First-principles data

rutile SnO2 in P42/mnm, Sb on Sn's site next to a vacancy of Sn, charge -2, spin 1/2, about C1 symmetry, nucleus: Sn with 6 O at 2.04 to 2.09 Å, 3.98 Å from the atom with the most spin by PBEsol on HSE06 geometries (remark: not fully relaxed; the isotropic part lacks core polarization) → ¹¹⁹Sn isotropic hyperfine parameter 35.0 MHz, A_dip(¹¹⁹Sn) (A∥ = A_iso + 2A_dip) -0.38 MHz